We ran r²SCAN+rVV10//rev-vdW-DF2 on the reaction Mo((CH3)3CN)2(N(CH3)2)2* → Mo((CH3)3CN)2(CH3NCH2)(N(CH3)2)* + H* on Mo(110) precovered with 9.1 NH per nm² (supercell area of 1.75 nm²) (remark: the same calculation in rev-vdW-DF2 missed its lab check on clean surfaces' barriers; the layer rearranges into a higher form than its reference, and a lower one may exist; it binds differently on the clean surface) and found that its change in transition-state energy from the clean surface, with both energies relative to the gas is 3.95 eV.
We ran RPBE//rev-vdW-DF2 on the reaction Ru(dmbd)(CO)3* + O* → Ru(dmbd)(CO)2* + CO2* on Ru(0001) precovered with 5.0 O per nm² (1.59 nm² cell, dmbd: 2,3-dimethylbutadiene) (remark: only an estimate, as no saddle converged; the clean surface's cell may differ in width; the clean surface's value is doubtful) and found that its change in transition-state energy from the clean surface, with both energies relative to the gas is 1.44 eV.
We ran rev-vdW-DF2 on the reaction H2* → 2 H* on Al/Ni-terminated NiAl(110) precovered with 7.5 Cl per nm² (supercell area of 0.94 nm²) (remark: this method missed its lab check on clean surfaces' barriers; it binds differently on the clean surface) and found that its change in transition-state energy from the clean surface, with both energies relative to the gas is -0.28 eV.
When the reaction Cu(acac)2* → Cu(acac)* + acac* on Al-terminated θ-CuAl2(001) precovered with 1.6 acac per nm² (1.83 nm² cell, acac: acetylacetonate) is calculated with optB88-vdW//rev-vdW-DF2 (remark: the same calculation in rev-vdW-DF2 missed its lab check on clean surfaces' barriers; the barrier may be far too high, as the path may not begin at the reactant's lowest pose; the saddle has no imaginary mode on a rigid slab; the surface itself rearranges; the clean surface's value is doubtful; it binds differently on the clean surface), the change in transition-state energy from the clean surface, with both energies relative to the gas is 0.71 eV.
We ran RPBE//rev-vdW-DF2 on the reaction C2H2* → 2 CH* on Rh(111) precovered with 4.0 N per nm² (1.01 nm² cell) (remark: the saddle has no imaginary mode on a rigid slab; DFT didn't follow the whole path; the clean surface's value is doubtful) and found that its change in transition-state energy from the clean surface, with both energies relative to the gas is 0.22 eV.
When the reaction Ir(acac)(CO)2* → Ir(CH3C(O)CC(CH3)O)(CO)2* + H* on Ir(111) precovered with 5.0 O per nm² (1.61 nm² cell, acac: acetylacetonate) is calculated with rev-vdW-DF2 (remark: this method missed its lab check on clean surfaces' barriers; the clean surface's cell may differ in width), the change in transition-state energy from the clean surface, with both energies relative to the gas is 0.79 eV.
We ran optB88-vdW//rev-vdW-DF2 on the elementary step H2O* → OH* + H* on the Si termination of tetragonal MoSi2(112) at 7.3 nm⁻² O precoverage (supercell area of 1.24 nm²) (remark: the same calculation in rev-vdW-DF2 missed its lab check on clean surfaces' barriers; the layer has a lower arrangement that the search missed; the barrier may be too high, as the path starts above the reactants' lowest state; the surface itself rearranges; counts from the reactant's rearranged layer; the top may be too high, as its layer is in a higher form than the reactant's; may include a further rebuilding of the surface) and found that its change in transition-state energy from the clean surface, with both energies relative to the gas is 0.02 eV.